We ran r2SCAN meta-GGA on Ca₂Ir₂Zn₃Al (Cm) and found that its Al-site Vzz is 3.24 ×10²¹ V/m², its EFG asymmetry parameter η at the Al site is 0.36, its Al quadrupolar coupling constant CQ (absolute value) is 11.5 MHz and its highest-frequency Al NQR line is 3.37 MHz.